rVV10 predicts that Nb3SeTe8 (C2/m) (+2.25% shear strain between [100] and [010]) (remark: without LO-TO splitting) has a top zone-centre optical mode of 223 cm-1.
PBEsol gives TaRbSI4 (C2, monoclinic) a total (electronic + ionic) dielectric constant of 10.2.
PBEsol predicts that LaSi3Ge2 (Imm2, orthorhombic) has an average volume per atom of 19.0 Å³ per atom.
GLLB-SC predicts that half-Heusler PbPtZr has a harmonic mean of the directional hole effective masses of 0.301 m_0.
r²SCAN gives AgBO2 (Cc) a total (electronic + ionic) dielectric constant of 5.8.
r²SCAN gives Pb3BaSbSe2Br (Immm, orthorhombic) a highest Γ-point phonon frequency of the simulation cell of 156.6 cm-1.
LDA gives WC (Cmcm, orthorhombic) (at the lattice parameters of WB) a density of states within about 0.2 eV of the Fermi energy of 0.445 states/eV per atom and a mean magnitude of the group velocity on the Fermi surface of 6.171 10⁵ m/s.
PBEsol gives PtY2N2 (I4/mmm, tetragonal) a density of states within about 0.2 eV of the Fermi energy of 0.144 states/eV per atom, a polycrystalline shear modulus in the Voigt-Reuss-Hill approximation of 93.77 GPa, a Hill-averaged Young's modulus of 237.0 GPa, an elastic tensor component C11 of 285.4 GPa, an elastic tensor component C12 of 99.42 GPa and an elastic tensor component C13 of 85.15 GPa.
PET-OMat-S (machine-learned potential) gives GeSi13 (R3m, rhombohedral) a polycrystalline shear modulus in the Voigt-Reuss-Hill approximation of 58.89 GPa, a Hill-averaged Young's modulus of 143.4 GPa, an elastic tensor component C11 of 171.4 GPa, an elastic tensor component C12 of 46.03 GPa, an elastic tensor component C13 of 37.00 GPa and an elastic tensor component C33 of 179.8 GPa.
optB88-vdW predicts that In8P3As4Sb (Pm) has an average volume per atom of 29.6 Å³ per atom.
BEEF-vdW gives C2HgN2Se2 (P2_1/c, monoclinic) an average volume per atom of 25.4 Å³ per atom.
PBEsol gives InIrZrMg (F-43m, cubic) (+3% uniaxial deformation along [110], cell otherwise fixed) a computed band-gap energy of 0.65 eV.
HSE06+D3(BJ) gives SiBiSe3 (R-3, rhombohedral) a formation energy from the elements of -0.46 eV per atom.
r²SCAN gives thortveitite-type Ca2As2O7 an average volume per atom of 14.4 Å³ per atom.
DSH gives CuPN2 (I-42d) a computed min. direct gap of 4.545 eV.
r²SCAN predicts that PtSr3Ba2 (C2/m, monoclinic) has a density of states within about 0.4 eV of the Fermi energy of 0.942 states/eV per atom and a highest Γ-point phonon frequency of the simulation cell of 145.4 cm-1.
HSE06 predicts that Au2S (Pn-3m, cubic) (at a pressure of 1 GPa) has a computed band-gap energy of 2.94 eV.
PBEsol gives Tl3H2Cl (Immm, orthorhombic) (at a pressure of 1.5 GPa) an average volume per atom of 19.9 Å³ per atom.
HSEsol predicts that LaPdSi (I41md) has a wavenumber of the lowest-lying optical phonon at the Brillouin zone centre (negative if imaginary) of 73.73 cm-1.
HSE06 gives NaFrTe (P4/nmm, tetragonal) a computed band-gap energy of 2.40 eV.
PBEsol predicts that Ga3In2N5 (I-4m2, tetragonal) has an electron effective mass of 0.07 m_0.
r²SCAN predicts that CuMgSrSi2 (I-4m2, tetragonal) has a formation energy from the elements of -0.35 eV per atom.
r²SCAN+D3(BJ) gives ScAlB4 (P6/mmm) (1 + 1 superlattice) an average volume per atom of 9.0 Å³ per atom.
PET-OMat-S (machine-learned potential) predicts that Ca4Co (Pm-3m) has a speed of sound (longitudinal, polycrystalline) of 4.622 km/s, a transverse sound velocity vt of the polycrystalline aggregate of 2.682 km/s and a Debye temperature from elastic wave velocities of 273.9 K.
PBEsol predicts that ZnLiKSe2 (I-4m2, tetragonal) has an elastic tensor component C33 of 46.60 GPa, an elastic tensor component C44 of 9.13 GPa, an isotropic Poisson ratio (VRH) of 0.272, a speed of sound (longitudinal, polycrystalline) of 3.532 km/s, a transverse sound velocity vt of the polycrystalline aggregate of 1.976 km/s and a Debye temperature from elastic wave velocities of 231.6 K.
SevenNet-0 (machine-learned potential) predicts that NiLaO2 (P4/mmm, tetragonal) ((100) plane strained biaxially by -1%) has an average volume per atom of 13.2 Å³ per atom.
PET-OMat-S (machine-learned potential) gives ZnAuPd (Cm, monoclinic) (-2.25% (001) biaxial strain, out-of-plane dimension fixed) a wavenumber of the lowest-lying optical phonon at the Brillouin zone centre (negative if imaginary) of 74.65 cm-1.
r²SCAN predicts that NiNb (P4/mmm, tetragonal) has a density of states within about 0.2 eV of the Fermi energy of 0.906 states/eV per atom and a mean magnitude of the group velocity on the Fermi surface of 4.561 10⁵ m/s.
HSE06+D3(BJ) gives MoTaHf2S4Se4 (C2/m, monoclinic) (remark: not the ground state) a formation energy from the elements of -1.23 eV per atom.
BEEF-vdW gives PdRhV6 (Pm-3, cubic) a density of states within about 0.2 eV of the Fermi energy of 1.266 states/eV per atom.
rVV10 gives Zr3S4Se2 (C2/m, monoclinic) (remark: without LO-TO splitting) a top zone-centre optical mode of 304 cm-1.
PBEsol+SOC gives CrV5 (P4/mmm, tetragonal) (at the lattice parameters of Ta5Cr) (remark: doubtful) a density of states within about 0.2 eV of the Fermi energy of 1.872 states/eV per atom, a maximum site-projected spin moment of 2.757 Bohr magnetons and a largest orbital moment magnitude on any atom of 0.026 Bohr magnetons.